First-principles data

ZrMn3 in R-3m; r2SCAN meta-GGA; states at the Fermi level: 0.66 per eV per atom
Ge2 Si8 Ta1 W4 in I4/mmm; r2SCAN meta-GGA; states at the Fermi level: 0.15 per eV per atom
Au5 Cu1 in P4/mmm; r2SCAN meta-GGA; states at the Fermi level: 0.28 per eV per atom
As2 Cu1 Gd2 O2 Zn1 in P-4m2; r2SCAN meta-GGA; states at the Fermi level: 0.17 per eV per atom